* ordered Hg₀.₅Zn₀.₅S in Pna2₁: PET-MAD-S 1.6 (machine-learned potential) lowest ω_opt(Γ) (< 0 if imaginary) 27.03 cm^-1
* ordered Mg₀.₅Zn₀.₅S in I-42d: r2SCAN meta-GGA lowest ω_opt(Γ) (< 0 if imaginary) 102.7 cm^-1
* Al₂GaAs₃ in C222, cell parameters taken from GaAl₂P₃: HSE06 hybrid DFT calculated lowest direct band-gap energy E_dir 1.912 eV
* Sr₂CAs₂ClBr in Cm, -0.5% axial strain in the [010] direction: HSE06 hybrid DFT calculated lowest direct band-gap energy E_dir 1.986 eV, total energy per atom referenced to zero strain 0.040 meV atom⁻¹, longitudinal stress in uniaxial tension (+) or compression (−) -0.086 GPa
* ordered Cd₀.₇₅Zn₀.₂₅Pt in I4/mmm: PET-OMAD-S (machine-learned potential) bulk modulus B0 165 GPa
* Au₅Cu in Cmmm: r2SCAN+rVV10 calculated band gap 0.00 eV
* Ga₂O₃ in Pbcn, +1% (010) biaxial strain, out-of-plane dimension fixed: HSE06 hybrid DFT calculated lowest direct band-gap energy E_dir 4.298 eV, total energy per atom referenced to zero strain 3.078 meV atom⁻¹, mean in-plane normal stress in the tension-positive convention 5.130 GPa [lab value: unstrained Ga2O3 (β, C2/m): smallest direct gap 4.9 eV (ARPES)]
* SnClI in Pnma: r2SCAN+rVV10 lowest ω_opt(Γ) (< 0 if imaginary) 21.16 cm^-1
* GaRhS in Pmn2₁, -2% axial strain in the [010] direction: AM05 atomic volume 15.8 Å^3/atom
* Nb₂PbO₆ in C2/m: MACE-MPA-0 (machine-learned potential) E_form -2.47 eV per atom
* ordered W₀.₅Mo₀.₅S₂ in P-6m2, (0001) biaxial strain, ε = +4.5%: r2SCAN+rVV10 total energy per atom referenced to zero strain 62.59 meV atom⁻¹, mean in-plane normal stress in the tension-positive convention 11.56 GPa
* Cd4SnS5 in I4/mmm, at 1 GPa: r2SCAN meta-GGA unit cell dimension a 3.900 Å, cell length c 27.35 Å, calculated density 5.815 g/cm3, average nearest-neighbor distance 2.697 Å, shortest S–X distance (X in the first shell) 2.681 Å, distance from sulfur to the furthest atom in its first coordination sphere 2.820 Å